Calculated properties

Formula	Space group	System	Method	Remark	Result
extra Bi atom in FSG dielectric (SiOF) (7% F)	-	charge state +2, ground-state site in each structural model, averaged over models	r2SCAN meta-GGA	the glass is a bond-switching model	Bader charge of Bi 1.53 e; net spin moment 1 μB
one Bi atom on free-standing graphene with a six-atom hole (one ring)	-	where it lands	r²SCAN+rVV10	-	Bader charge of Bi 1.02 e; Hirshfeld moment of Bi 0.18 μB; net spin moment 1 μB; shortest Bi-C distance 2.17 Å
cubic Ge	Fd-3m, #227	Bi substituting for Ge at an extrinsic stacking fault (ESF) on (111), q = +1	r²SCAN (VASP)	-	Bader charge of Bi (on the site nearest the fault plane) 0.0 e; shortest Bi-Ge distance (on the site nearest the fault plane) 2.689 Å; displacement of Bi off its site (on the site nearest the fault plane) 0.01 Å; Bader charge of Bi (far from the fault) 0.0 e; shortest Bi-Ge distance (far from the fault) 2.695 Å; displacement of Bi off its site (far from the fault) 0.00 Å
single Bi atom on suspended single-layer 1H-MoSe2 with one V_Se in the top face	-	adsorbed from above	r²SCAN+rVV10	-	Bader charge of Bi 0.22 e; Hirshfeld moment of Bi 0.17 μB; net spin moment 1 μB; shortest Bi-Mo distance 2.86 Å
cubic GaSb	F-43m, #216	Bi replacing Sb at the coherent twin interface with (111) twin plane, rotation-type twin, total supercell charge 0	r2SCAN meta-GGA	-	Bader charge of Bi (on the site nearest the fault plane) -0.30 e; distance from Bi to its nearest atom (on the site nearest the fault plane) 2.718 Å; Bader charge of Bi (far from the fault) -0.30 e; distance from Bi to its nearest atom (far from the fault) 2.716 Å; relaxation volume (far from the fault) 5.9 Å³
cubic W	Im-3m, #229	Bi substituting for W at the unstable stacking fault for 1/2[11-1] slip on (112)	r2SCAN meta-GGA	-	Bader charge of Bi (on the site nearest the fault plane) -0.25 e; distance from Bi to its nearest atom (on the site nearest the fault plane) 2.78 Å; Bader charge of Bi (far from the fault) -0.25 e; distance from Bi to its nearest atom (far from the fault) 2.827 Å; relaxation volume (far from the fault) 6.3 Å³
amorphous TaN with one added Bi atom	-	largest-void insertion with ionic relaxation, mean of the per-site values	r2SCAN meta-GGA	a learned potential made the glass	Bader charge of Bi (at the easiest hop's saddle) -0.26 e; Bader volume of Bi (at the easiest hop's saddle) 25.0 Å³; magnetic moment of Bi (at the easiest hop's saddle) 0.0 μB; distance from Bi to its nearest atom (at the easiest hop's saddle) 2.55 Å
cubic GaP	F-43m, #216	P-site Bi at the (111) ISF, q = 0	r²SCAN (VASP)	-	Bader charge of Bi (on the site nearest the fault plane) -0.4 e; shortest Bi-Ga distance (on the site nearest the fault plane) 2.609 Å; displacement of Bi off its site (on the site nearest the fault plane) 0.02 Å; Bader charge of Bi (far from the fault) -0.4 e; shortest Bi-Ga distance (far from the fault) 2.603 Å; displacement of Bi off its site (far from the fault) 0.00 Å
amorphous Al2O3 with one added Bi atom	-	total charge +1, sample mean over the set of cells	r2SCAN meta-GGA	a learned potential made the glass	Bader charge of Bi (at the start of migration) 0.69 e; net spin moment (at the start of migration) 0 μB; distance from Bi to its nearest atom (at the start of migration) 2.24 Å; strain energy of the glass (at the start of migration) 2.48 eV
one Bi atom on free-standing monolayer 1H-MoS2 with one S vacancy in the upper face	-	where it lands from below	r²SCAN+rVV10	-	Bader charge of Bi 0.52 e; Hirshfeld moment of Bi 1.76 μB; net spin moment 1 μB; shortest Bi-S distance 2.58 Å
single Bi atom on suspended single-layer 1H-TaS2 with one V_S in the top face	-	adsorbed from above	rev-vdW-DF2	-	Bader charge of Bi 0.30 e; Hirshfeld moment of Bi 0.00 μB; net spin moment 0 μB; shortest Bi-Ta distance 3.05 Å
single Bi atom on freestanding 1H-WS2 monolayer with two adjacent S vacancies in the top S layer	-	adsorbed from above	r²SCAN+rVV10	-	Bader charge of Bi 0.24 e; Hirshfeld moment of Bi 0.23 μB; net spin moment 1 μB; shortest Bi-W distance 2.83 Å